First-principles data

formula  symmetry  method  result
orthorhombic VFeB₃  Cmcm  r2SCAN meta-GGA  crystal density 5.90 g/cm3; cohesive energy (E_coh) 6.16 eV atom⁻¹; density of states at the Fermi level 0.363 per eV per atom
rhombohedral Ba₄Pd₃Cu₃  R3m  r2SCAN+rVV10  crystal density 6.06 g/cm3; decomposition energy (negative if stable) 45 meV atom⁻¹; cohesive energy (E_coh) 3.77 eV atom⁻¹; density of states at the Fermi level 0.48 per eV per atom
monoclinic Ba₂Sn  C2/m  HSE06 hybrid DFT  crystal density 5.12 g/cm3; decomposition energy (negative if stable) 46 meV atom⁻¹
Hf3Ti2TaN6  C2/m  r2SCAN meta-GGA  crystal density 11.52 g/cm3; decomposition energy (negative if stable) 79 meV atom⁻¹; cohesive energy (E_coh) 7.18 eV atom⁻¹; density of states at the Fermi level 0.40 per eV per atom
orthorhombic ScGa₂  Imma  r2SCAN meta-GGA  crystal density 5.77 g/cm3; decomposition energy (negative if stable) -18 meV atom⁻¹; cohesive energy (E_coh) 3.86 eV atom⁻¹; density of states at the Fermi level 0.51 per eV per atom
tetragonal CuNi₃O₄  I4/mcm  r2SCAN+U  crystal density 6.82 g/cm3; decomposition energy (negative if stable) 30 meV atom⁻¹
tetragonal AgCrOF₄  P4/n  r2SCAN meta-GGA  crystal density 4.07 g/cm3; decomposition energy (negative if stable) 42 meV atom⁻¹; cohesive energy (E_coh) 3.91 eV atom⁻¹
cubic Li₃Pt₄Al  Im3̄m  r2SCAN meta-GGA  crystal density 13.34 g/cm3; cohesive energy (E_coh) 4.67 eV atom⁻¹; density of states at the Fermi level 0.30 per eV per atom